Within HSE06, Co3CuNi4 [P2/m] is found to have a net spin moment of 1.11 μB/atom.
Within PET-OMat-S (machine-learned potential), Ba3Sr5Mg [Imm2] (-0.75% biaxial strain in the (010) plane) is found to have a volume of 52.4 Å^3/atom.
Within PBEsol, Co3ZrV2 [P4/mmm] is found to have a c44 of 66.70 GPa and a Voigt-Reuss-Hill Poisson ratio ν_VRH of 0.383.
Within HSE06, cadmium sulfide [P63mc] is found to have a theoretical density of 4.696 g cm⁻³, an average distance from each atom to its closest neighbor of 2.550 Å, a cell parameter a of 4.164 Å, a c of 54.42 Å and a mean distance d_avg of the 4 nearest atoms from the Cd site of 2.550 Å. In the lab, CdS (wurtzite, zincblende) shows a density of 4.82 g/cm³ (300 K).
Within MACE-MPA-0 (machine-learned potential), Ru6TiSi5 [Cmmm] (+1% uniaxial strain along [010]) is found to have a strain energy of 1.237 meV atom⁻¹ and a stress along the uniaxial loading direction (positive for tension) of 3.075 GPa.
Within rigid-ion Morse (force field), orthorhombic perovskite barium titanate (+3.6% shear strain between [001] and [010]) (remark: doubtful) is found to have a strain energy of 2.523 meV atom⁻¹ and a shear stress of 1.757 GPa.
Hg2ZnMgTe4 [I-42m] (+1% biaxial strain in the (001) plane) was studied in PBEsol, where its theoretical electronic band gap equals 0.35 eV.
FeNaRb2Br6 [Fm-3m] was studied in PET-OMat-S (machine-learned potential) (remark: not the ground state), where its longitudinal sound velocity vl (polycrystalline) equals 2.722 km s⁻¹, its S-wave velocity of the polycrystalline material equals 1.449 km s⁻¹ and its Debye temperature from elastic constants equals 150.1 K.
WAgLiO4 [I-4] was studied in PBEsol, where its lowest optical phonon frequency at Γ (imaginary shown as negative) equals 59.65 cm-1, its mean high-frequency relative permittivity equals 3.468, its directionally averaged long-wavelength refractive index equals 1.862 and its birefringence (ne − no) equals 0.121.
Within LDA (VWN), Co2W [Fd-3m] (spins ferromagnetic) is found to have a net spin moment of 0.00 μB/atom.
Within SevenNet-0 (machine-learned potential), TaCaBa2S6 [C2/m] is found to have a volume of 26.5 Å^3/atom.
NbGe2 [I4/mmm] (+0.75% biaxial strain in the (001) plane) was studied in r2SCAN, where its theoretical electronic band gap equals 0.00 eV. When unstrained NbGe2 (CrSi2 type, P6222) is measured, the band gap is 0 eV (metallic, no gap).